Simulation summary

ωB97M-V//ωB97X-D3(BJ) run on MoOF4 + SiH2Cl2 → MoH(O)F3 + SiHCl2F (gas-phase ligand exchange) (remark: not checked against measurements) finished: enthalpy of activation at 298 K (singlet pathway, from separated reactants) = 71.6 kJ/mol
r2SCAN meta-GGA run on amorphous oxide of In and Zn in the atomic ratio 1:1, O atom (neighbours Zn at 2.00 Å (which has 5 O), In at 2.21 Å (6 O), In at 2.24 Å (6 O), Zn at 2.36 Å (6 O); 2.41 Å from the defect) at interstitial H (charge 0; as H on metal; nearest metals Zn at 1.7 Å, In at 2.1 Å, In at 2.4 Å, In at 3.0 Å and In at 3.3 Å) (remark: a learned potential made the glass; the structure isn't a minimum in HSE06; this form is never the stable one in HSE06) finished: N_s↑ − N_s↓ in the atom's PAW sphere = 0.004 electrons, atomic p spin population (PAW sphere) = 0.137 electrons
r2SCAN meta-GGA run on near-interface H interstitial in nitrided SiO2/4H-SiC on the polar faces, nitrided SiO2/4H-SiC(0001) interface 1 (Si face), 1.1 Å into the a-SiO2, bound to 1 C in the +2 charge state and 1 Si in the -1 state (remark: one site in one model; shallow levels aren't counted) finished: q(E_F = E_VBM), 4H-SiC = 1 e, most stable charge state when E_F lies at the CBM of 4H-SiC = -1 e
rev-vdW-DF2 run on a parallel bilayer of PtSe2 on HfS2 sliding from AbC AbC to AbC BcA stacking, sites lettered from the bottom, anions in capitals, strained to a common lattice (remark: not checked against measurements) finished: in-plane lattice constant = 3.663 Å, change in the electrostatic potential jump, upper minus lower vacuum = 71.7 mV, reversible 2D polarisation P_⊥ (half the absolute change in perpendicular dipole moment per unit area) = 0.317 pC/m
r2SCAN meta-GGA run on a-InGaZnO4 (cooling rate 3 K/ps), O atom (bonded to 1 In and 3 Zn; 3.64 Å from the defect) at an O vacancy (charge +2; the missing O was bonded to 1 In, 1 Ga and 2 Zn; nearest metals Zn at 2.1 Å, In at 2.2 Å, Zn at 2.3 Å, Ga at 2.6 Å and Ga at 3.6 Å) (remark: such values missed their lab check; a learned potential made the glass; includes a lasting rearrangement of the glass; the sign means little, as η is near 1) finished: electric quadrupole coupling constant C_Q of the O-17 nucleus = 2.35 MHz, EFG tensor asymmetry = 0.97
ωB97M-V//ωB97X-D3(BJ) run on Cl⁺ elimination from WCl6⁺ in vacuum to yield WCl5 (remark: not checked against measurements) finished: dissociation energy D_0 = 4.69 eV
r2SCAN meta-GGA run on the (10-14)[1-210] symmetric tilt grain boundary in AlB2-type TiB2 finished: radius of the largest interstitial hole, to the nearest nucleus = 1.98 Å
HSE06 hybrid DFT run on N vacancy in a TiN(111)–a-HfO2–TiN(111) sandwich containing 5.2 surplus O atoms per nm², located in the electrode at a distance of 3.6 Å from interface #1, CN = 6 (Ti), areal concentration 8.6×10¹³ cm⁻² (remark: one site in one model; run without spin; not checked against measurements) finished: E_form (E_F = electrode Fermi level, μ referenced to molecular N2) = 2.68 eV
harmonic transition-state theory on r²SCAN+rVV10//rev-vdW-DF2 run on reaction Ti(CH3CH(CH3)O)N* → TiN* + CH3CH(CH3)O* on N/Ti-terminated TiN(100) (remark: the same calculation in rev-vdW-DF2 missed its lab check on barriers) finished: 200 °C forward rate constant, log10(k/s⁻¹) = -5.8, 300 °C forward rate constant, log10(k/s⁻¹) = -2.5, 400 °C forward rate constant, log10(k/s⁻¹) = -0.3, log10(k_rev/s⁻¹) at 300 °C, per site at unit coverages = 8.3
r²SCAN-D4//ωB97X-D3(BJ) run on gas-phase ion-pair formation e⁻ + ZrCl3(NEtMe) → ZrCl2(NEtMe)⁺ (rearranged) + Cl⁻ + e⁻ (remark: not checked against measurements) finished: thermochemical reaction threshold ΔE(0 K) = 8.01 eV
r²SCAN + T-matrix and Boltzmann transport run on BN (F-43m), In on B's site, neutral, 1e20 defects/cm³ (remark: this method missed its lab check) finished: mean phonon scattering rate at 3 THz due solely to defect-induced IFC changes = 0.18 ns⁻¹, mean phonon scattering rate at 4 THz due solely to defect-induced IFC changes = 0.61 ns⁻¹, mean phonon scattering rate at 6 THz due solely to defect-induced IFC changes = 3.9 ns⁻¹, mean phonon scattering rate at 8 THz due solely to defect-induced IFC changes = 19 ns⁻¹, mean phonon scattering rate at 12 THz due solely to defect-induced IFC changes = 200 ns⁻¹, mean phonon scattering rate at 16 THz due solely to defect-induced IFC changes = 140 ns⁻¹
ωB97X-D3(BJ) run on gaseous Mo(MeCp)2, name: bis(methylcyclopentadienyl)molybdenum finished: stockholder (Hirshfeld) charge on Mo = 0.36 e, Hirshfeld charge on each methylcyclopentadienyl ligand = -0.18 e, spin population (Hirshfeld) of the molybdenum atom = 1.65, Hirshfeld spin population on each methylcyclopentadienyl ligand = 0.18
r²SCAN-D4/SMD//B3LYP-D4 run on Si–O bond scission in aqueous Si(OH)F2-OSi(OH)3, a molecular model of SiO2, by H2O with the aid of H3PO4, 3 additional explicit H₂O, etchant at 1 mol L⁻¹, associative reaction path (remark: this method missed its lab check) finished: ΔG_RC relative to isolated reactants (T = 25 °C) = -7.3 kJ/mol, Gibbs energy of activation Δ‡G for TS1 measured from the isolated reactants (formation of the Si-O bond, 25 °C) = 23.6 kJ/mol, ΔG for forming the first intermediate, an adduct, from the separate reactants at 25 °C = 8.3 kJ/mol, free energy of the hydrogen-transfer transition state TS2 with respect to the isolated reactants at 25 °C = 15.4 kJ/mol, second-intermediate free energy referenced to the free reactants (adduct, 25 °C) = 12.7 kJ/mol, Gibbs free energy change for forming the third intermediate (adduct) from the isolated reactants at 25 °C = 36.6 kJ/mol
HISS run on alpha-quartz silica (P3_221), Te incorporated on the O sublattice, total spin moment of 2 μB in the +2 charge state and 1 μB in the +1 charge state, with a metastable structure in the +2 charge state finished: ΔQ (+2/+1) = 9.33 amu^½ Å, largest atomic displacement between the +2 and +1 charge states = 1.14 Å
ωB97X-D3(BJ) run on gaseous CoI(CO)2, name: dicarbonyliodocobalt finished: zero-point vibrational energy (ZPVE) = 0.429 eV, lowest vibrational frequency in the harmonic approximation = 34 cm^-1, highest harmonic frequency = 2231 cm^-1
scalar-relativistic CCSD(T) run on neutral Cd atom interacting with a neutral Hf atom in vacuum, ΔE = E_pair − ΣE_atom, lowest electronic state identified (remark: not checked against measurements; lacks spin-orbit coupling, which matters here) finished: interatomic potential energy U(r) at r = 1.1 Å = 161.2 eV, interatomic potential energy U(r) at r = 1.2 Å = 105.3 eV, interatomic potential energy U(r) at r = 1.3 Å = 69.75 eV, interatomic potential energy U(r) at r = 1.4 Å = 46.75 eV, interatomic potential energy U(r) at r = 1.5 Å = 31.74 eV, interatomic potential energy U(r) at r = 1.6 Å = 21.84 eV